compound, functional, nearest Ir neighbor distance at the minimum-energy binding site [Å], height above the topmost atom of the clean surface at the most stable adsorption site [Å], net atomic charge from Bader analysis at the most stable site [e], absolute Hirshfeld spin moment of the adatom at its most stable site [Bohr magnetons]
Ta adatom on Ir(110), DFT-PBEsol, 2.50, 1.27, 1.22, 0.00